Simulation summary

compound & space group & functional & N(E$_F$) with SOC [per eV per atom] & cohesive energy E$_c$ including the spin-orbit interaction [eV atom⁻¹] \\
\hline
Al$_2$Ir$_2$CoHf$_2$Mg & P-4m2 & r²SCAN & 0.37 & 5.55 \\